Computed values

| Formula | System | Functional | Remark | Result |
|---|---|---|---|---|
| amorphous Si$_3$N$_4$ with surface densities of 4.3 NH$_2$ and 4.3 NH per nm² | tricarbonyl(trimethylenemethane)ruthenium adsorbed on a full inhibitor layer of acetylacetone (enol) (bound by Hacac + NH2* → C5H7O2* + NH3; 3.4 per nm²), less one molecule per cell,, 1.16 nm² surface unit cell | ωB97M-V//r2SCAN+rVV10 | not checked against measurements; one patch of a glass that a learned potential made; the slab has a lower form | molecular adsorption energy (negative if bound) -0.71 eV |
| wurtzite AlN in which Ca replaces 18.8% of the cations and 6.25% of the N sites are left vacant for charge compensation | cell and ions relaxed to zero stress, one Al$_{39}$Ca$_9$N$_{45}$ SQS cell, single ferroelectric domain | r²SCAN | not checked against measurements | piezoelectric constant e33 1.21 C/m²; piezoelectric constant e31 -0.54 C/m²; piezoelectric constant e15 -0.30 C/m²; piezoelectric constant e31,f of a clamped film -1.04 C/m² |
| wurtzite AlN(0001) capacitor with short-circuited Pt(111) electrodes | single-domain film of 16 cation layers, abrupt interfaces, fcc-Pt coherently strained to the film | PBEsol with a finer k-mesh on r2SCAN+rVV10 geometries | the same calculation in r2SCAN+rVV10 missed its lab check; an electrode reconstructed; includes any change in the interface's bonding | change in the electron barrier on polarization switching (pointing away from the electrode minus toward it) -0.01 eV |
| P42/nmc tetragonal ZrO$_2$, Be on 3.12% of cation sites, compensating O vacancies on 1.56% of O sites | lattice-matched to the polar phase's (111) plane under +2% biaxial strain, own minimum-energy orientation, cation disorder from a single Zr$_{31}$BeO$_{63}$ SQS | r2SCAN+rVV10 | the tetragonal cell is distorted, and is tetragonal only on average | mean Born effective charge of Be 2.05 e; mean Born effective charge of Zr 5.34 e; mean Born effective charge of O -2.66 e |
| SiH$_3$SiHSiH$_3$(ads) → SiH$_3$SiH(ads) + SiH$_3$(ads) on CoSi$_2$(111) with Si termination | - | harmonic transition-state theory on rev-vdW-DF2 | this method missed its lab check on barriers; the saddle has no imaginary mode on a rigid slab | log10 of the backward rate constant in s⁻¹ (300 °C, per site at unit coverages) 8.5 |
| gaseous SOCl2 | name: thionyl chloride | ωB97M-V//ωB97X-D3(BJ) | - | adiabatic electron affinity 2.44 eV |
| hydroxylated (111) facet of bixbyite-structured In$_2$O$_3$ with 3.4 bridged OH groups/nm² | band of the O-H stretch of OH bonded to three In (3 modes per cell), 1.8 nm² supercell | r2SCAN+rVV10 | - | mean length of the stretching bonds 0.964 Å; Cartesian force constant between the bond's two atoms (along the bond) 49.5 eV/Å² |
| bare α-Al2O3(0001) | N atom (bonded to 2 C and Zr) of intact adsorbed Zr(NEtMe)4, coverage 0.73 per nm² | PBEsol ΔSCF on r2SCAN+rVV10 geometries | its lab check passed, but had no case like this | core-level N 1s binding energy (from the vacuum level of the adsorbate-free surface, calibrated to one measured line) 402.89 eV |